Calculated properties

WC run on VCrFe in P4/nmm finished: magnetic moment per atom = 0.45 μB/atom
optPBE-vdW run on orthorhombic SrMnIrAs2 in F222 finished: magnetic moment per atom = 0.00 μB/atom
r2SCAN+SOC run on cubic AgMnF3 in Pm-3m finished: magnetic moment per atom = 0.98 μB/atom
r2SCAN meta-GGA run on monoclinic Na2CuF4 in P2_1/c, (010) biaxial strain, ε = +1.2% finished: magnetic moment per atom = 0.14 μB/atom
r2SCAN meta-GGA run on rhombohedral Co2NiAl5 in R-3m, pressurized to 4.5 GPa finished: magnetic moment per atom = 0.46 μB/atom
r2SCAN+D3(BJ)-ATM run on triclinic C12H12F4CuN2 in P-1 finished: magnetic moment per atom = 0.03 μB/atom
r2SCAN meta-GGA run on rhombohedral CoAgAu5 in R3m, AFM, alternating (0001) planes finished: magnetic moment per atom = 0.00 μB/atom
HSE06 hybrid DFT run on trigonal IrCo4Ag in P3m1 finished: magnetic moment per atom = 1.44 μB/atom